DFT results

According to ωB97M-V/C-PCM//B3LYP-D4 with no outer waters, the aqueous equilibrium [AsO2(HO2)2]⁻ + H2O2 + H2O ⇌ [As(HO2)3(OH)3]⁻ (ligand, in any protonation state: peroxide) (remark: not checked against measurements, and ωB97M-V/SMD's mean absolute error on binding constants is 8.1 log units) has a log K value for the reaction at 25 °C of -0.5.

At the r²SCAN-D4/SMD//B3LYP-D4 with no outer waters level, the aqueous equilibrium [SiO2(OH)2]²⁻ + C6H6O2 ⇌ [SiO(C6H4O2)(OH)2]²⁻ + H2O (ligand, in any protonation state: catecholate) (remark: not checked against measurements, and ωB97M-V/SMD's mean absolute error on binding constants is 8.1 log units) shows a log K value for the reaction at 25 °C of 9.3.

According to LC-ωPBE-D3(BJ)/SMD//B3LYP-D4 with no outer waters, the reaction of [Ge(OH)$_{5}$]⁻ with HF in water to give [GeF(OH)$_{4}$]⁻ and H$_{2}$O (remark: not checked against measurements, and ωB97M-V/SMD's mean absolute error on binding constants is 8.1 log units) has a log K value for the reaction at 25 °C of 10.5.

At the LC-ωPBE-D3(BJ)/SMD//B3LYP-D4 with no outer waters and a literature proton hydration energy level, the aqueous equilibrium [TaO(OH)3(H2O)2] + CH3O3S⁻ + H⁺ ⇌ [Ta(CH3O3S)(OH)4(H2O)] + H2O (ligand, in any protonation state: methanesulfonate) (remark: not checked against measurements, and ωB97M-V/SMD's mean absolute error on binding constants is 8.1 log units) shows a log K value for the reaction at 25 °C of 6.7.

At the r²SCAN-D4/SMD//B3LYP-D4 with 12 explicit outer waters level, the aqueous equilibrium [TaF(OH)5]⁻ + HF ⇌ [TaF2(OH)4]⁻ + H2O (remark: not checked against measurements, and ωB97M-V/SMD's mean absolute error on binding constants is 1.8 log units) shows a log K value for the reaction at 25 °C of 5.5.

According to ωB97M-V/SMD//B3LYP-D4 with 12 explicit outer waters, the aqueous equilibrium [Ti(OH)4(H2O)2] + HSO3⁻ + H⁺ ⇌ [Ti(SO3)(OH)2(H2O)2] + 2 H2O (ligand, in any protonation state: sulfite) (remark: not checked against measurements, and ωB97M-V/SMD's mean absolute error on binding constants is 1.8 log units) has a log K value for the reaction at 25 °C of 8.6 and a standard molar Gibbs energy of reaction at 25 °C of -49.1 kJ/mol.

According to DLPNO-CCSD(T)/CBS//B3LYP-D4 plus ωB97M-V/SMD solvation with no outer waters, [Sn(OH)$_{4}$(H$_{2}$O)$_{2}$](aq) + C$_{2}$H$_{2}$O$_{4}$ ⇌ [Sn(C$_{2}$O$_{4}$)(OH)$_{2}$(H$_{2}$O)$_{2}$](aq) + 2 H$_{2}$O (ligand, in any protonation state: oxalate) (remark: not checked against measurements, and ωB97M-V/SMD's mean absolute error on binding constants is 8.1 log units) has a log K value for the reaction at 25 °C of 11.6.

According to ωB97M-V/SMD//B3LYP-D4 with no outer waters, the complexation reaction [Hf(OH)$_{4}$(H$_{2}$O)$_{2}$] + C$_{2}$H$_{4}$O$_{2}$ ⇌ [Hf(C$_{2}$H$_{3}$O$_{2}$)(OH)$_{3}$(H$_{2}$O)$_{2}$] + H$_{2}$O in aqueous medium (ligand, in any protonation state: acetate) (remark: not checked against measurements, and ωB97M-V/SMD's mean absolute error on binding constants is 8.1 log units) has a log K value for the reaction at 25 °C of 5.4 and a standard molar Gibbs energy of reaction at 25 °C of -30.9 kJ/mol.